First-principles data

With HSE06 hybrid DFT, we obtain for the Ag₃SbO₄(1 0 0) surface (P4₁22, No. 91) (outermost layer Ag, subsurface Ag and Sb, from the bulk band edges) an ionization potential of 6.35 eV. Calculations on the CdCu₂SiSe₄(1 0 3) surface (I4̄2m, No. 121) (outermost layer Cu, subsurface Se, from the bulk band edges) with HSE06 hybrid DFT yield an ionization potential of 5.67 eV. Calculations on the BaSi2-type SrGe₂(1 0 0) surface (outermost layer Sr, subsurface Ge, from the bulk band edges) with HSE06 hybrid DFT yield an ionization potential of 2.98 eV. Calculations on a (0 0 1)-oriented surface of Hf₇ZrO₁₆ (hafnium zirconium oxide) (I4̄m2, No. 119) (outermost layer 4 O, subsurface Hf₃Zr, from the bulk band edges) with HSE06 hybrid DFT yield an ionization potential of 9.03 eV. With HSE06 hybrid DFT, we obtain for a (0 1 1̄)-oriented surface of MgV₄O₁₀ (magnesium vanadium oxide) (P1̄, No. 2) (outermost layer VO, subsurface O, from the bulk band edges) an ionization potential of 7.75 eV. Calculations on a (0 0 1)-oriented surface of PaCl₅ (protactinium chloride) (C2/c, No. 15) (outermost layer Cl, subsurface Cl and PaCl, from the bulk band edges) with r²SCAN+rVV10 yield an ionization potential of 8.74 eV. With HSE06 hybrid DFT, we obtain for a (1 2 1)-oriented surface of LaAlO₃ (lanthanum aluminum oxide) (Imma, No. 74) (outermost layer 2 O, subsurface O, from the bulk band edges) an ionization potential of 7.46 eV. Calculations on a (101̄0)-oriented surface of CdS (cadmium sulfide) (P6₃mc, No. 186) (outermost layer CdS, subsurface Cd₂S₂, from the bulk band edges) with HSE06 hybrid DFT yield an ionization potential of 6.76 eV. As measured, CdS (phase not stated) has an ionisation energy of 7.26 eV (photothreshold). With HSE06 hybrid DFT, we obtain for a (2 1 0)-oriented surface of SrCaTi₂O₆ (strontium calcium titanium oxide) (Pmc2₁, No. 26) (outermost layer O, subsurface O, O and SrCaTi₂, from the bulk band edges) an ionization potential of 7.58 eV. With r²SCAN+rVV10, we obtain for a (0 0 1)-oriented surface of TlF (thallium fluoride) (Pbcm, No. 57) (outermost layer TlF, subsurface TlF, from the bulk band edges) an ionization potential of 6.00 eV. With r2SCAN meta-GGA, we obtain for a (1 0 0)-oriented surface of Ca₃Fe₃N₅ (calcium iron nitride) (P1̄, No. 2) (outermost layer N, subsurface Ca, from the bulk band edges) an ionization potential of 3.00 eV. Calculations on the tetragonal Ru₂Ge₃(0 0 1) surface (outermost layer a half-occupied layer of RuGe₂, subsurface Ru, from the bulk band edges) with HSE06 hybrid DFT yield an ionization potential of 4.44 eV. With HSE06 hybrid DFT, we obtain for the (01-12) surface of BaNi2(PO4)2 (R-3) (ending in O over Ni, from the bulk band edges) an ionization potential of 7.60 eV. Calculations on the Te₂SeO₇(0 1 0) surface (Pmn2₁, No. 31) (outermost layer O, subsurface Se, 2 O and O, from the bulk band edges) with HSE06 hybrid DFT yield an ionization potential of 9.03 eV. Calculations on the AlZnPS(112̄0) surface (R3m, No. 160) (outermost layer AlZnPS, subsurface AlZnPS, from the bulk band edges) with HSE06 hybrid DFT yield an ionization potential of 6.32 eV. Calculations on the Zn₂Si₂AsP₃(1 1 1̄) surface (C2, No. 5) (outermost layer SiP, subsurface ZnP, from the bulk band edges) with r2SCAN meta-GGA yield an ionization potential of 5.53 eV.